DFT results

| Compound | Symmetry | Case | Functional | Remark | Result |
|---|---|---|---|---|---|
| LiSrAlF6 | P-31c, no. 163 | in the unit cell of LiCaAlF6 | DFT (PBE) | doubtful | hole mass (harmonic mean over directions) 4.572 m_e |
| LuTaO4 | P-4m2, no. 115 | - | DFT (PBE) | doubtful: it includes the strain energy of another functional's geometry | formation energy -3.12 eV per atom |